Calculations on a (0 1 0) slab of W3B [Cmcm, No. 63] with DFT-r2SCAN yield a specific surface energy of 3.09 J/m².
With DFT-r2SCAN, we obtain for a (1 0 0) slab of LaPt2Si2 [P4/nmm, No. 129] a specific surface energy of 1.27 J/m².
Calculations on a (10-11) slab of PdSnF6 [R-3, No. 148] with DFT-r2SCAN yield a specific surface energy of 0.65 J/m².
With r2SCAN+rVV10, we obtain for a (1 1 0) slab of Li2Pd3Au7 [Fmmm, No. 69] a specific surface energy of 1.29 J/m².
Calculations on a (1 0 0) slab of WMo3 [Ibam, No. 72] with DFT-r2SCAN (remark: perhaps lowered by a distortion) yield a specific surface energy of 2.57 J/m².
Calculations on a (1 0 1) slab of HfTi4N4 [C2/m, No. 12] with DFT-r2SCAN yield a specific surface energy of 1.66 J/m².
Calculations on a (0 0 1) slab of scheelite-type BaMoO4 with DFT-r2SCAN yield a specific surface energy of 0.43 J/m².
Calculations on a (0 1 1) slab of CsBeF3 [Pnma, No. 62] with r2SCAN+rVV10 yield a specific surface energy of 0.32 J/m².